compound, space group, case, functional, remark, result, lab value
"InAs: InAs with 4 As added, in charge state +1, structure 82d69b", -, -, PBEsol, -, ΔE vs. initial structure 1.29 eV, -
Mg2Hf3, P-3m1, face: (0 0 1), "r2SCAN, with faces that a learned potential relaxed and DFT didn't", -, "E_f (5 nm NP, from slabs relaxed by MLIP, not DFT) 0.297 eV/atom", -
stishovite (SiO2), P42/mnm, (210) surface, r2SCAN+rVV10, -, specific surface energy 1.99 J m-2, SiO2 (phase not stated): mean surface energy = 0.287 J/m²
"SnS containing 10^20.3 Na atoms/cm³, grown at 700 °C and anion richness 1 (0 = anion-poor, 1 = anion-rich)", -, -, HSE (33% exact exchange) defect energies in mass action, "in holes, at the solubility limit", log₁₀ of the upper limit on doping in cm⁻³ 20.23, -
CsCaAl5Ge3 (cesium calcium aluminum germanide), "P4mm, tetragonal", -, DFT-PBE, -, net magnetic moment μ 0.00 Bohr magnetons per atom, -
AgScSe2, R-3m, "(0001) surface, another cut", r2SCAN+rVV10, may be polar, specific surface energy 1.14 J m-2, -
LiLu2Pd, Fm-3m, (100) surface, DFT-r2SCAN, -, specific surface energy 1.09 J m-2, -
SiO2 of CHA topology incorporating 1 CF2 linkers, -, -, PBE-D3, -, K (uniform strain) 39.2 GPa; static dielectric constant 2.98; binding energy of H2O 38.7 kJ/mol, -
BaPd2As2 (barium palladium arsenide), "I4/mmm, tetragonal", (112) surface plane, DFT-r2SCAN, -, specific surface energy 0.75 J m-2, -
"AlSb with 33% GaSb, doped with 10^19.9 cm⁻³ Zn, grown at 700 °C with anion share 0.6", -, -, HSE (33% exact exchange) defect energies in mass action, -, log10 hole carrier concentration (cm-3) 19.90; log10 of the number of compensating elementary charges per cm³ 16.5; solute supersaturation Δμ -0.165 eV, -
cadmium dibromide (CdBr2), "R-3m, rhombohedral", (0001) surface plane, "HSE06, with the vacuum from r2SCAN+rVV10", -, ionization energy I from DFT-HSE06 7.94 eV; depth of the HSE06 conduction band edge below the vacuum level at the most stable surface 3.85 eV, -
Ca3AlP3 (calcium aluminum phosphide), "Pnma, orthorhombic", -, r2SCAN+rVV10, -, mean atomic volume 22.6 A^3/atom, -